First-principles data

amorphous Al$_2$O$_3$ with 7.2×10¹⁴ OH/cm², reaction [C8H17S]* + Mo(CO)6 → [C8H17S]Mo(CO)5* + CO at a full inhibitor layer of 1-octanethiol (bound by OctSH + OH* → C8H17S* + H2O; 4.5 per nm²), 1.11 nm² surface unit cell, gas-phase pressure of 10 Pa / transition-state theory on r²SCAN+rVV10 (remark: not checked against measurements; a higher saddle may lie on the way; an unconfirmed saddle; one patch of a glass that a learned potential made; the separated products may be too high; the slab has a lower form; with estimated vibrations) / log10(net TOF / s⁻¹) at 150 °C, without competing reactions -25.5 / log10(net TOF / s⁻¹) at 250 °C, without competing reactions -20.7 / log10(net TOF / s⁻¹) at 350 °C, without competing reactions -17.4
methylated amorphous SiO$_2$ with 2.8 Si-CH$_3$/nm² and 1.4 OH/nm² (model of SiOCH), reaction Ru(tmm)(CO)3 → Ru(tmm)(CO)2* + CO (Ru(tmm)(CO)3 = tricarbonyl(trimethylenemethane)ruthenium) at a full inhibitor layer of benzoic acid (bound by PhCOOH + OH* → C7H5O2* + H2O; 0.7 per nm²), 1.45 nm² surface unit cell, gas-phase pressure of 10 Pa / transition-state theory on rev-vdW-DF2//r²SCAN+rVV10 (remark: not checked against measurements; one patch of a glass that a learned potential made; the slab may have a lower form; with estimated vibrations) / log10(net TOF / s⁻¹) at 150 °C, without competing reactions -15.2 / log10(net TOF / s⁻¹) at 250 °C, without competing reactions -12.4 / log10(net TOF / s⁻¹) at 350 °C, without competing reactions -10.5